DFT results

We ran r²SCAN+rVV10 on an unsupported 6-cation-layer ZrO2 (-111) slab cleaved from the monoclinic P21/c phase (with 2 H2O taken up on each face, doped with 1 Si for Zr per 44 Å² cell, dopants in the second cation layer) (remark: this method missed its lab check) and found that its segregation energy relative to the film center (negative = favorable) is -0.498 eV per Si.
When a free-standing (-111) film of 6 cation layers cut from monoclinic (P21/c) HfO2 (with 2 H2O taken up on each face, doped with 1 Si for Hf per 44 Å² cell, dopants in the second cation layer) is calculated with r²SCAN on r²SCAN+rVV10 geometries (remark: the same calculation in r2SCAN+rVV10 missed its lab check), the segregation energy relative to the film center (negative = favorable) is -0.331 eV per Si.
We ran LDA on r²SCAN+rVV10 geometries on an unsupported 6-cation-layer Hf0.5Zr0.5O2 (-111) slab cleaved from the monoclinic P21/c phase (Hf and Zr in alternate planes, 2×1 cell, bare, doped with 1 Si for Hf per 88 Å² cell, dopants in the second cation layer) (remark: the same calculation in r2SCAN+rVV10 missed its lab check) and found that its segregation energy relative to the film center (negative = favorable) is -0.050 eV per Si.